First-principles data

AgCu (space group Pmmn, #59)
functional: PBEsol
bulk modulus B0: 135 GPa

Au2Mo3 (space group I4/mmm, #139)
functional: LDA
density of electronic states g(E) within roughly 0.2 eV on either side of the Fermi level: 0.732 states/eV per atom

InZn3ScO6 (space group R3m, #160), at 4 GPa
functional: r²SCAN+rVV10
calculated band gap Eg: 1.87 eV

AgY3Mg3Si2 (space group P-62m, #189)
functional: WC
density of electronic states g(E) within roughly 0.2 eV on either side of the Fermi level: 0.348 states/eV per atom

GaNi2Co (space group P4/mmm, #123)
functional: r2SCAN
density of electronic states g(E) within roughly 0.2 eV on either side of the Fermi level: 0.586 states/eV per atom
average band velocity magnitude at EF: 2.855 10⁵ m/s
spin polarisation in the vicinity of the Fermi level: -62.60 %
largest local magnetic moment (spin contribution): 1.790 Bohr magnetons

SnVTa (space group Imma, #74)
functional: WC
calculated band gap Eg: 0.00 eV

CuLa2SbS5 (space group Ima2, #46)
functional: HSE06
enthalpy of formation: -1.50 eV atom⁻¹

VCsN2 (space group Fd-3m, #227)
functional: PBEsol
remark: without LO-TO splitting
highest Γ-point phonon frequency: 1037 cm-1

Ca2Pd3Ge (space group R-3m)
functional: PBEsol
bulk resistivity × MFP, c direction: 12.37 10⁻¹⁶ Ω m²

AgLaCa2F8 (space group I4/mmm, #139)
functional: PET-MAD-S 1.6 (machine-learned potential)
elastic constant C44: 33.43 GPa
Poisson's ratio νH in the Hill approximation: 0.299
vL (polycrystal): 5.270 km s⁻¹
transverse elastic wave velocity in the polycrystal: 2.820 km s⁻¹
elastic Debye temperature θD: 384.0 K

θ-Al2O3, -0.5% uniaxial strain along [010]
functional: r²SCAN+rVV10
strain energy: 0.275 meV per atom
uniaxial tensile stress (negative in compression): -1.898 GPa

AlInCdSe3Te (space group P1, #1)
functional: PBEsol+D3(BJ)
hole effective mass (harmonic mean over directions): 0.282 mₑ

CsCuC2 (space group P4/mmm)
functional: HISS+SOC
me*: 0.48 mₑ

ordered Mg0.5Hg0.25Zn0.25Te (space group Pmm2, #25)
functional: HSE06
enthalpy of formation: -0.73 eV atom⁻¹

Sn4GaZnCo6 (space group P6/mmm, #191)
functional: PET-OMat-S (machine-learned potential)
volume per atom: 16.5 A^3/atom

Nb3AlC2N2 (space group P3m1)
functional: PBEsol
enthalpy of formation: -0.46 eV atom⁻¹

Y2PdGa (space group Amm2)
functional: PBEsol
lowest zone-centre optic mode frequency (negative when imaginary): 102.8 cm-1
electron-phonon coupling constant λ: 0.827
electronic mean free path ℓ at 300 K: 2.089 nm

In2S2Se (space group I4_1md, #109)
functional: HSE06
enthalpy of formation: -0.64 eV atom⁻¹

Pb2MgI6 (space group C2/m, #12), -3% uniaxial strain along [010]
functional: rVV10
volume per atom: 40.1 A^3/atom

GaMgLiO3 (space group Imm2, #44)
functional: HSE06+BSE
589 nm refractive index with excitonic contributions included: 1.957

Mo, -3% uniaxial strain along [001]
functional: r2SCAN
ρ(300 K): 5.3 micro-ohm cm
measured: unstrained Mo (Im-3m): resistivity 5.2 μΩ cm (293 K)

InScSb2S6 (space group R3m, #160), +3% biaxial strain in the (0001) plane
functional: rVV10
calculated minimum direct energy gap: 0.526 eV

PdZrGe (space group P-62m, #189)
functional: MACE-MPA-0 (machine-learned potential)
volume per atom: 17.4 A^3/atom

InCsO2 (space group R-3m, #166)
functional: PBEsol
low-frequency dielectric constant: 14.1

Sn2CdSrP4 (space group I-4, #82)
functional: PBEsol
elastic constant C33: 41.76 GPa
elastic constant C44: 18.62 GPa
Poisson's ratio νH in the Hill approximation: 0.404
vL (polycrystal): 3.743 km s⁻¹
transverse elastic wave velocity in the polycrystal: 1.501 km s⁻¹
elastic Debye temperature θD: 167.5 K

ZnRuPtZr (space group F-43m, #216)
functional: PBEsol
elastic constant C44: 94.39 GPa
Poisson's ratio νH in the Hill approximation: 0.346
vL (polycrystal): 4.918 km s⁻¹
transverse elastic wave velocity in the polycrystal: 2.384 km s⁻¹
elastic Debye temperature θD: 320.2 K

TiSiC2 (space group P-4m2, #115), +1% uniaxial strain along [001]
functional: r2SCAN
lattice constant a: 3.172 angstrom
cell parameter along the c axis: 9.351 angstrom
crystal density: 3.529 g/cm^3
average nearest-neighbor distance ⟨dNN⟩: 1.948 angstrom
d_min(C–first shell): 1.904 angstrom
longest C bond length in the first coordination shell: 2.043 angstrom

ZnAg2Au (space group I-4m2, #119), on the lattice of AuCu2Zn
functional: HSE06
density of electronic states g(E) within roughly 0.2 eV on either side of the Fermi level: 0.214 states/eV per atom
average band velocity magnitude at EF: 15.28 10⁵ m/s

Y3Lu3Ru4In2 (space group I4/mmm)
functional: r²SCAN+SOC
density of electronic states g(E) within roughly 0.4 eV on either side of the Fermi level: 0.474 states/eV per atom
excess enthalpy over a mechanical mixture of P4/mmm Y3Ru2In and P4/mmm Lu3Ru2In: 6.843 meV per atom

AlSiCN (space group P3m1)
functional: M06-HF
calculated band gap Eg: 9.16 eV

Al2Ga2PAs2Sb (space group P1)
functional: PBEsol
Vickers hardness predicted by an empirical model: 5.940 GPa
vL (polycrystal): 5.253 km s⁻¹
transverse elastic wave velocity in the polycrystal: 2.996 km s⁻¹
elastic Debye temperature θD: 346.1 K

InZnSc2 (space group P4/mmm, #123)
functional: r2SCAN
remark: without LO-TO splitting
highest Γ-point phonon frequency: 228 cm-1